PET-OMAD-S (machine-learned potential) gives the (11-20) CdSnSb2 surface [R3m, no. 160] (slab thickness = 9.4 Å) a surface energy of 0.38 J/m^2.

DFT-LDA predicts that the (001) TiAu2 surface [I4/mmm, no. 139] (slab thickness = 16.9 Å) (remark: doubtful: it includes the strain energy of another functional's geometry) has a surface energy of 2.14 J/m^2.

MACE-MPA-0 (machine-learned potential) gives the (010) surface of CdZn4S4Te [R3m] (6.0 Å film) a surface energy of 0.29 J/m^2.

GGA-PBEsol predicts that the (0001) alpha-quartz silica surface (slab thickness = 7.3 Å) has a surface energy of 2.39 J/m^2. Measurements on SiO2 (quartz, P3121) find a mean surface energy of 0.78 J/m² (powder).

DFT-LDA predicts that a (11-20)-oriented surface of FePd (iron palladium) [R-3m, no. 166] (slab thickness = 8.0 Å) (remark: doubtful: it includes the strain energy of another functional's geometry) has a surface energy of 2.36 J/m^2.

GGA-PBEsol gives the (11-20) ordered CdS0.4Se0.2Te0.4 surface [R3m, no. 160] (slab thickness = 4.3 Å) a surface energy of 0.24 J/m^2.

PET-OMAD-S (machine-learned potential) predicts that the (11-20) surface of LiCuClBr [P3m1] (11.6 Å film) has a surface energy of 0.04 J/m^2.

r²SCAN predicts that the (001) cubic palladium diselenide surface (slab thickness = 9.4 Å) (remark: doubtful: it includes the strain energy of another functional's geometry) has a surface energy of 0.29 J/m^2.